First-principles data

Crystal & Symmetry & System & observed & Method & Remark & Result \\
\hline
AlMo(BO3)2 & R-3 & temperature: 300 & - & r2SCAN+U & without scattering by spins & lattice thermal conductivity in its best direction at 300 K by the Boltzmann equation in r2SCAN+U 35.46 W/(m K); mean lattice thermal conductivity with one isotope of each element at 300 K by the Boltzmann equation in r2SCAN+U 34.67 W/(m K); lattice thermal conductivity along a at 300 K by the Boltzmann equation in r2SCAN+U 35.46 W/(m K); lattice thermal conductivity along b at 300 K by the Boltzmann equation in r2SCAN+U 35.46 W/(m K); lattice thermal conductivity along c at 300 K by the Boltzmann equation in r2SCAN+U 27.10 W/(m K) \\
rutile GeO$_{2}$ & #136 & - & - & r²SCAN & - & lattice thermal conductivity in its best direction at 300 K by the Boltzmann equation in r2SCAN 62.30 W/(m K) \\
CuLaO$_{2}$ & #194 & - & - & r²SCAN & - & density 5.38 g/cm³; energy above competing phases 19 meV/atom; cohesive energy 5.87 eV/atom \\
PbDyBi3Si3O13 & P63 & temperature: 300 & - & r²SCAN & - & lattice thermal conductivity in its best direction at 300 K by the Boltzmann equation in r2SCAN 0.95 W/(m K); mean lattice thermal conductivity with one isotope of each element at 300 K by the Boltzmann equation in r2SCAN 0.94 W/(m K); share of the heat-carrying phonons' scattering that is by four-phonon collisions at 300 K by the Boltzmann equation in r2SCAN 22.3 %; free path beyond which half of the heat is carried at 300 K by the Boltzmann equation in r2SCAN 13.9 nm; lattice thermal conductivity along a at 300 K by the Boltzmann equation in r2SCAN 0.93 W/(m K); lattice thermal conductivity along b at 300 K by the Boltzmann equation in r2SCAN 0.93 W/(m K) \\
Cu4Au5Al & P4/m & - & - & r²SCAN & - & formation energy -0.14 eV per atom \\
tetragonal CsN3 & I4/mcm & - & formation enthalpy = -9.92 kJ/mol, or -0.0257 eV/atom & r²SCAN & - & formation energy -0.19 eV per atom \\
SrZnO2 & P3m1 & - & - & HSE & or more & least vertical distance from the electrons' band to the next, near its edge, in HSE06 3 eV \\
(010)-oriented AgTeTl surface & #62 & - & - & r2SCAN+rVV10 & - & surface energy 0.44 J/m² \\